DFT results

hexagonal Ru (elemental ruthenium) (space group P6₃/mmc, #194), W_Ru-O_i pair, supercell with 96 lattice sites
functional: DFT-r2SCAN
W–O interatomic distance (most energetically favourable geometry identified): 1.92 Å

gas-phase reaction W(OH)₂Cl₃ + H₂O → W(OH)₃Cl₂ + HCl
functional: ωB97X-D3(BJ)
distance between the newly bonded W and O atoms in the first product: 1.86 Å
Mayer bond order of the new W-O bond in the first product: 1.21
Hirshfeld charge q(W) in the first product: 0.72 e
newly formed H–Cl bond distance in product 2: 1.28 Å
Mayer bond order of the new H-Cl bond in the second product: 0.99